TASK on r2SCAN+rVV10 geometries predicts that technetium-doped 2H-MoSe$_2$ (P63/mmc) at a doping level of 6.7×10²⁰ atoms/cm³ (4.17% Mo-site substitution) (no SOC, bulk layered, periodic neutral dopants at the undoped r2SCAN+rVV10 lattice constants, mm2 site) (remark: not checked against measurements; another form is close in energy, and other methods may prefer it) has an energy of the conduction valley at 0.25 along K→H above the CBM, undoped host of 0.033 eV, an energy depth of the K valence valley under the valence band edge, undoped host of 0.329 eV and a doping-induced change in the depth of the K valence valley below the VBM of -0.005 eV.
ωB97M-V/SMD//B3LYP-D4 with 12 explicit outer waters and a learned potential's vibrations gives the aqueous conversion of [Sc(C10H12N2O8)(H2O)]⁻ (pentagonal bipyramidal, singlet, ligand bound by 2 amine N and 4 carboxyl O) to [Sc(C10H12N2O8)(H2O)2]⁻ (dodecahedral, singlet, ligand bound by 2 amine N and 4 carboxyl O) (balanced by liquid water; ligand, in any protonation state: ethylenediaminetetraacetate) (remark: not checked against measurements; unsure by about 10 kJ/mol; a structure keeps a stray imaginary mode) a standard-state Gibbs free energy change (25 °C) of 15.0 kJ/mol.
r2SCAN+rVV10 gives the band of the bend of CH bonded to two O (the lower in wavenumber of 2 such; one mode per cell) at the reacting site after the step O-HfCl3* + HCOOH → O-HfCl2(O2CH)* + HCl (earlier: HfCl4 binds at O-H and loses Cl as HCl) on α-cristobalite SiO$_2$(101) surface with 4.9 single silanol groups per nm² (cell area 1.6 nm²) (remark: such values missed their lab check in r2SCAN+rVV10; the product may have lower forms) a harmonic vibrational frequency of 1057 1/cm and an ω$_{harm}$ (D in place of H) of 899 1/cm.
HSE gives a Si atom (bonded to 3 Si at 2.34 to 2.47 Å; 2.1 Å from the defect's centre; 5.2 Å into the Si0.75Ge0.25 from the interface) at a Ge vacancy (charge 0; 6.3 Å into the Si0.75Ge0.25 from the interface) in a stack of SiO$_2$/Si$_{0.75}$Ge$_{0.25}$(001) system with the in-plane lattice parameter fixed to that of Si (remark: one small model of the interface; the alloy is an ordered stand-in) a silicon partial atomic charge (IAO scheme, ground state) of 0.01 e.
PBE0-D3(BJ) on r2SCAN+rVV10 geometries predicts that one H2 molecule in SnO$_2$ (amorphous) (remark: not checked against measurements; a learned potential made the glass; for the intact gas, which may also react with the glass; in some cells a lower path may be missing) has a median percolation barrier for permeation through 5 glass cells, each measured from the free gas of 1.93 eV and a median diffusion activation energy E$_D$ (5 cells, maximum along the most favourable pathway through the glass, measured from the most stable site) of 1.79 eV.
rev-vdW-DF2 gives CH$_3$O* on Ir(211) at an acac precoverage of 1.6 nm⁻² (1.82 nm² cell, acac: acetylacetonate) (remark: the layer has a lower arrangement that the search missed; the search may have missed a lower arrangement of the layer) a net Bader charge of the adsorbate of -0.41 e, an adsorbate-induced work function change of -0.10 eV and a highest harmonic vibrational frequency of the adsorbate of 3000 1/cm.
HISS predicts that a silicon vacancy close to the Si(001)/Si$_2$N$_2$O interface (in Si, d = 2.3 Å from interface 1, site CN = 4 (Si), E$_F$ − E$_V$(Si) = 0, referenced to Si) (remark: one site in one model; includes a wider rearrangement of the stack; not checked against measurements) has a ΔH$_f$ (q = 0) of 3.50 eV.
RPBE on rescaled r2SCAN geometries predicts that a freestanding 0.57-nm-diameter nanowire oriented along the [100] direction of cubic OsSi (space group No. 221) (6-atom Os$_3$Si$_3$ repeat unit, axial transport at 300 K) (remark: not checked against measurements; functionals differ widely on its moments; its moments gain little, and may vanish with more k-points; very sensitive to the Fermi level) has a conductance in the ballistic limit (Fermi energy shifted by -0.2 eV) of 2.60 G₀, a conductance in the ballistic limit (Fermi energy shifted by -0.1 eV) of 2.65 G₀, a conductance in the ballistic limit (Fermi energy shifted by +0.1 eV) of 4.82 G₀ and a conductance in the ballistic limit (Fermi energy shifted by +0.2 eV) of 5.01 G₀.
HSE06 on r2SCAN geometries predicts that a Zn atom (bonded to 4 O and 1 H; to 4 O without the defect; 1.95 Å from the defect) at an O vacancy with one H 2.6 Å away (charge -1; as H on metal; the missing O was bonded to 1 Ga and 2 Zn; the metals nearest to the vacant site are Zn at 1.4 Å, Zn at 1.5 Å, Zn at 1.8 Å, Ga at 2.5 Å and Zn at 2.9 Å) in amorphous gallium-zinc oxide (1:5 Ga:Zn) (remark: such values missed their lab check; a learned potential made the glass; it may ionize in a larger cell; metals trap two of the electrons, and in HSE06 such forms are almost never as stable as charge +1) has a ⁶⁷Zn C_Q of 16.1 MHz.
HSE gives Re substituting for Mo next to O substituting for Te in free-standing single-layer 2H-MoTe$_2$ (remark: a hybrid suits the metal reservoir poorly; a lower bound, as the guest's own compounds aren't counted; not checked against measurements) an energy to form the neutral defect at the Mo-rich limit, taking Re from its hcp phase and O from gaseous O$_2$ of -0.50 eV and an energy to form the neutral defect at the Te-rich limit, taking Re from its hcp phase and O from gaseous O$_2$ of -1.00 eV.
ωB97X-D3(BJ) predicts that the gas-phase reaction Rh(CH$_2$CHCH$_2$)$_3$ + CH$_3$CH$_2$OH → Rh(CH$_2$CHCH$_2$)$_2$(CH$_3$CH$_2$O) + CH$_3$CHCH$_2$ has a S(products) − S(reactants) at 298 K and 1 bar of 17.3 J/(mol K) and a ΔZPVE from reactants to products of -4.8 kJ/mol.
rev-vdW-DF2//r2SCAN+rVV10 predicts that the etch step SF4(g) → F (on 2 In) + SF3 (on 1 O) (SF4 breaking its S-F bond) on adsorbate-free bixbyite In$_2$O$_3$(111) (1.78 nm² surface cell) (remark: not checked against measurements) has a reactant adsorption energy (negative if bound) of -0.59 eV and an E$_{rxn}$ (product minus isolated reactants) of -1.70 eV.
optB86b-vdW on r2SCAN geometries predicts that Fe on Ta's site in TaSi2 (space group P6222) (rich limits set by the pure elements or spontaneous vacancies, ignoring other compounds) (remark: not checked against measurements) has a Fe impurity formation energy in the Ta-rich limit, referenced to bulk Fe of 1.66 eV and a Fe impurity formation energy in the Si-rich limit, referenced to bulk Fe of 0.29 eV.
r²SCAN predicts that a Zn atom (bonded to 4 O at 1.90 to 2.01 Å) in amorphous 1:3:6 indium-gallium-zinc oxide (melt-quench model no. 6, without defects) (remark: such values missed their lab check; a learned potential made the glass) has a ⁶⁷Zn C_Q of 19.4 MHz and an EFG asymmetry parameter η of 0.24.
HSE predicts that the complex formed by silicon on the hafnium site and aluminum on the hafnium site in orthorhombic HfO$_2$ (space group No. 29) (charge 0, spin 1/2, about C1 symmetry, nucleus: Al with 5 O at 1.86 to 1.95 Å, part of the defect, 1.95 Å from the atom with the most spin) (remark: a lower, rearranged state exists; the electron may be partly the host's own; the isotropic part lacks core polarization) has a smallest-magnitude principal value of the ²⁷Al hyperfine tensor of -24.7 MHz, an intermediate-magnitude principal component of A(²⁷Al) of -27.2 MHz and a principal ²⁷Al hyperfine coupling of largest magnitude of -27.3 MHz.
HSE06 on r2SCAN geometries gives the recoil ejection of GeH2 from the surface of Si$_{0.5}$Ge$_{0.5}$(100)-(2×1):H surface (initially one H per dimer atom) with HCl added at a coverage of 2.4 nm⁻² (1.22 nm² cell, 0 K, initial velocity along the outward normal given to the whole GeH$_2$ unit, which is anchored by 2 Ge-Si bonds and whose Ge sits 3.18 Å below the top atom) (remark: not checked against measurements) an unrelaxed removal energy of neutral GeH$_2$ (all atoms fixed) of 4.60 eV.